Q: What does r²SCAN+U+rVV10 give for HgMoCl5 [P-1]?
A: The conduction-band density-of-states effective mass is 7.3 m₀, the effective density of states for electrons at T = 300 K is 4.9e+20 per cm³, the ΔE to next CB (same spin) is 0.00 eV, the energy distance to the bottom of the conduction band of opposite spin is 0.04 eV, the hole effective mass m_h* is 2.1 m₀ and the density of states effective mass of holes is 2.6 m₀.

Q: What does DFT-r2SCAN give for Li2Cu3SbO8 [R-3]?
A: The conduction-band density-of-states effective mass is 2.6 m₀, the effective density of states for electrons at T = 300 K is 1.1e+20 per cm³, the splitting between the lowest and second-lowest conduction bands is 0.63 eV, the hole effective mass m_h* is 3.4 m₀, the density of states effective mass of holes is 6.4 m₀ and the effective density of states in the valence band at 300 K is 4.1e+20 per cm³.

Q: What does r²SCAN+rVV10 give for NaBa₂CeSe₄ (sodium barium cerium selenide) [P2/m]?
A: The conduction-band density-of-states effective mass is 0.49 m₀, the effective density of states for electrons at T = 300 K is 8.5e+18 per cm³, the ΔE to next CB (same spin) is 0.47 eV, the energy distance to the bottom of the conduction band of opposite spin is 0.10 eV, the density of states effective mass of holes is 18 m₀ and the effective density of states in the valence band at 300 K is 2e+21 per cm³.

Q: What does r²SCAN+U give for Na4Co7(PO4)6 [Cm]?
A: The conduction-band density-of-states effective mass is 23 m₀, the effective density of states for electrons at T = 300 K is 2.8e+21 per cm³, the ΔE to next CB (same spin) is 0.00 eV, the hole effective mass m_h* is 14 m₀, the density of states effective mass of holes is 7.2 m₀ and the effective density of states in the valence band at 300 K is 4.8e+20 per cm³.

Task: estimate the DFT-r2SCAN result for ZnO (zinc oxide) [P3m1].
Answer: conduction-band density-of-states effective mass 0.19 m₀, effective density of states for electrons at T = 300 K 2.1e+18 per cm³, splitting between the lowest and second-lowest conduction bands 1.58 eV, hole effective mass m_h* 2.0 m₀, density of states effective mass of holes 3.2 m₀ and effective density of states in the valence band at 300 K 1.5e+20 per cm³
Measurements on ZnO (wurtzite, P63mc) find a hole mass of 0.59 m_e (single value).

Q: What does DFT-r2SCAN give for GdHoCu2O2Se2 [P4mm]?
A: The conduction-band density-of-states effective mass is 0.28 m₀, the effective density of states for electrons at T = 300 K is 3.7e+18 per cm³, the ΔE to next CB (same spin) is 0.46 eV, the hole effective mass m_h* is 0.84 m₀, the density of states effective mass of holes is 2.4 m₀ and the effective density of states in the valence band at 300 K is 9.3e+19 per cm³.

Q: What does DFT-r2SCAN give for Ra2CePtO6 [Fm-3m]?
A: The conduction-band density-of-states effective mass is 46 m₀, the effective density of states for electrons at T = 300 K is 7.9e+21 per cm³, the splitting between the lowest and second-lowest conduction bands is 0.15 eV, the hole effective mass m_h* is 2.2 m₀, the density of states effective mass of holes is 9.6 m₀ and the effective density of states in the valence band at 300 K is 7.4e+20 per cm³.

Task: estimate the r²SCAN+rVV10 result for C10H10N4O4S2 [P21/c].
Answer: conduction-band density-of-states effective mass 6.9 m₀, effective density of states for electrons at T = 300 K 4.5e+20 per cm³, splitting between the lowest and second-lowest conduction bands 0.00 eV, hole effective mass m_h* 5.8 m₀, density of states effective mass of holes 8.2 m₀ and effective density of states in the valence band at 300 K 5.9e+20 per cm³

Task: estimate the r²SCAN+rVV10 result for Li₃AmBr₆ (lithium americium bromide) [C2].
Answer: conduction-band density-of-states effective mass 7.6 m₀, effective density of states for electrons at T = 300 K 5.3e+20 per cm³, ΔE to next CB (same spin) 3.24 eV, energy distance to the bottom of the conduction band of opposite spin 2.64 eV, hole effective mass m_h* 4.0 m₀ and density of states effective mass of holes 2.7 m₀

Task: estimate the DFT-r2SCAN result for BaTi₆O₁₃ (barium titanium oxide) [P1̄].
Answer: conduction-band density-of-states effective mass 9.4 m₀, effective density of states for electrons at T = 300 K 7.2e+20 per cm³, splitting between the lowest and second-lowest conduction bands 0.00 eV, hole effective mass m_h* 4.1 m₀, density of states effective mass of holes 3.8 m₀ and effective density of states in the valence band at 300 K 1.9e+20 per cm³

Task: estimate the DFT-r2SCAN result for SrGa₂S₄ (strontium gallium sulfide) [Fddd].
Answer: conduction-band density-of-states effective mass 1.1 m₀, effective density of states for electrons at T = 300 K 2.9e+19 per cm³, splitting between the lowest and second-lowest conduction bands 0.27 eV, hole effective mass m_h* 1.2 m₀, density of states effective mass of holes 2.2 m₀ and effective density of states in the valence band at 300 K 8e+19 per cm³

Task: estimate the r²SCAN+U result for Cr₃O₄ (chromium oxide) [I4₁/amd].
Answer: conduction-band density-of-states effective mass 1.5 m₀, effective density of states for electrons at T = 300 K 4.7e+19 per cm³, ΔE to next CB (same spin) 0.35 eV, hole effective mass m_h* 3.0 m₀, density of states effective mass of holes 8.5 m₀ and effective density of states in the valence band at 300 K 6.2e+20 per cm³

Task: estimate the r²SCAN+U result for VB₄O₇ [Cmcm].
Answer: conduction-band density-of-states effective mass 6.8 m₀, effective density of states for electrons at T = 300 K 4.4e+20 per cm³, ΔE to next CB (same spin) 0.00 eV, density of states effective mass of holes 19 m₀, effective density of states in the valence band at 300 K 2.1e+21 per cm³ and energy separation to the next valence band of the same spin 0.02 eV

Q: What does DFT-r2SCAN give for CsCu2F5 [P21/c]?
A: The conduction-band density-of-states effective mass is 12 m₀, the effective density of states for electrons at T = 300 K is 1e+21 per cm³, the ΔE to next CB (same spin) is 0.04 eV, the density of states effective mass of holes is 19 m₀, the effective density of states in the valence band at 300 K is 2.1e+21 per cm³ and the energy separation to the next valence band of the same spin is 0.41 eV.

Q: What does r²SCAN+rVV10 give for Rb₃Dy₂ErS₆ (rubidium dysprosium erbium sulfide) [C2/m]?
A: The conduction-band density-of-states effective mass is 1.3 m₀, the effective density of states for electrons at T = 300 K is 3.8e+19 per cm³, the splitting between the lowest and second-lowest conduction bands is 0.51 eV, the hole effective mass m_h* is 0.90 m₀, the density of states effective mass of holes is 1.7 m₀ and the effective density of states in the valence band at 300 K is 5.8e+19 per cm³.

Q: What does DFT-r2SCAN give for Ac₂Zr₂O₇ (actinium zirconium oxide) [Fd3̄m]?
A: The conduction-band density-of-states effective mass is 0.68 m₀, the effective density of states for electrons at T = 300 K is 1.4e+19 per cm³, the splitting between the lowest and second-lowest conduction bands is 0.43 eV, the hole effective mass m_h* is 1.8 m₀, the density of states effective mass of holes is 3.9 m₀ and the effective density of states in the valence band at 300 K is 2e+20 per cm³.